| Formula | Symmetry | System | Functional | Remark | Result |
|---|---|---|---|---|---|
| Nb2Ag | I4/mcm | in the Nb2Pd lattice | r2SCAN | - | orientationally averaged unscreened plasma frequency 3.778 eV; intraband plasma energy for polarisation parallel to the basal plane 3.856 eV; ω_p ∥ c 3.616 eV; mean ρ_0 × λ over crystal directions 11.80 10⁻¹⁶ Ω m²; basal-plane ρλ 11.46 10⁻¹⁶ Ω m²; out-of-plane (c-axis) ρλ product 12.54 10⁻¹⁶ Ω m² |
| YGe2TaO8 | I-4m2 | - | PBEsol | doubtful | m_e* 1.53 mₑ |
| Ta2ZnAl | I4/mmm | - | LDA | - | ΔH_f -0.11 eV per atom |
| Sc4Pt4Bi3Sb | P-43m | - | BEEF-vdW | - | atomic volume 23.3 Å^3/atom |